DFT results

According to r2SCAN, orthorhombic Zr8MnGa2 (space group Immm) has a Zr 4d orbital occupancy per atom of 3.1, a Zr 4d-band center vs. EF (occupied states) of -1.54 eV, a Mn 3d orbital occupancy per atom of 5.9, a Mn 3d-band center vs. EF (occupied states) of -1.85 eV, a Ga 4s orbital occupancy per atom of 1.2 and a Ga 4s-band center vs. EF (occupied states) of -6.70 eV.
At the r²SCAN+rVV10 level, monoclinic Na2PbCeSe4 (space group P2/m) shows an electron effective mass mn* (density of states) of 31 m₀, a conduction band effective density of states Nc at 300 K of 4.3e+21 cm^-3, an energy difference between the first and second conduction bands of 0.00 eV, a hole effective mass of 1.1 m₀, a hole density-of-states effective mass of 2.3 m₀ and a VB effective density of states at 300 K of 8.8e+19 cm^-3.
At the HSE06 level, C24H26Cd2N4O10 (space group P-1) shows a computed E_gap of 4.6 eV.
According to r2SCAN, rhombohedral Li3SrTcN3 (space group R-3) has a computed E_gap of 1.1 eV.
At the r2SCAN level, trigonal BiMgIrO6 (space group P-31c) shows an antiferromagnetic ordering temperature of 503 K, a mean-field ordering temperature of 724 K, a TCW of 581 K, an energy span of the magnon dispersion of 273 meV, a fastest spin-wave speed of 33 km/s and a minimum magnon velocity v_min of 11 km/s.
According to r2SCAN, monoclinic Y6PtSe3S2 (space group C2/m) has an Y 4d orbital occupancy per atom of 2.1, a Pt 5d orbital occupancy per atom of 8.9, a Pt 5d-band center vs. EF (occupied states) of -3.81 eV, a Se 4p orbital occupancy per atom of 4.7, a Se 4p-band center vs. EF (occupied states) of -4.81 eV and a S 3p orbital occupancy per atom of 4.7.
At the r²SCAN + spin-orbit coupling level, rhombohedral SrGeF6 (strontium hexafluorogermanate) (space group R-3m) shows a spin-splitting energy ΔE (VB) of 0.00 meV, a valence-band linear Rashba/Dresselhaus spin-splitting coefficient of 0.00 eV Å, a spin splitting of the conduction band of 0.00 meV and a conduction-band spin-splitting constant α of 0.00 eV Å.
According to r2SCAN, orthorhombic LaPdSn3 (space group Cmmm) has a spectral reflectance R(λ) at 450 nm of 51 %, a spectral reflectance R(λ) at 550 nm of 53 %, a spectral reflectance R(λ) at 633 nm of 56 % and a spectral reflectance R(λ) at 650 nm of 57 %.
At the r²SCAN+U level, monoclinic CsCoF3 (space group C2/m) shows a band gap pressure coefficient of 8.3 meV/GPa, a computed band-gap deformation potential dE_g/d ln V of -0.40 eV, a computed slope of the minimum direct gap vs. ln(V/V0) of -0.38 eV, a logarithmic derivative of the magnetic moment with respect to volume of 0.02 and a bulk modulus under hydrostatic loading of 47.7 GPa.
According to r²SCAN+rVV10, TaTe3 (space group P21/m) has an E_form of -0.3 eV/atom.
At the r2SCAN level, orthorhombic MgGa (space group Cmcm) shows a real part of the relative permittivity at 633 nm of 21 and an imaginary dielectric function ε2(633 nm) of 17.
According to r2SCAN, ZrTiCuGa (space group F-43m) has a Ga 4s orbital occupancy per atom of 1.2, a Ga 4s-band center vs. EF (occupied states) of -7.00 eV, a Ga 4p orbital occupancy per atom of 2.7 and a Ga 4p-band center vs. EF (occupied states) of -2.68 eV.
At the r²SCAN+rVV10 level, tetragonal RbNaPa2S5 (space group I4/mcm) shows an E_form of -1.8 eV/atom.
At the r2SCAN level, tetragonal SrZn2GeSi (space group I4mm) shows an absolute value of the nuclear quadrupole coupling constant of zinc of 7.13 MHz, a highest NQR transition frequency for Zn of 1.97 MHz, an EFG tensor eigenvalue Vzz for Ge of 6.30 ×10²¹ V/m², an asymmetry parameter of the electric field gradient at Ge of 0.00, an absolute value of the nuclear quadrupole coupling constant of germanium of 29.9 MHz and a highest NQR transition frequency for Ge of 4.98 MHz.
According to r²SCAN+rVV10, monoclinic Tl2Mg2US6 (space group C2/m) has an EFG tensor eigenvalue Vzz for U of 3.36 ×10²¹ V/m² and an asymmetry parameter of the electric field gradient at U of 0.19.
According to r2SCAN, orthorhombic Mn2Pd8Ga (space group Immm) has a (ρλ)_max (worst transport axis) of 17.8 ×10⁻¹⁶ Ω m².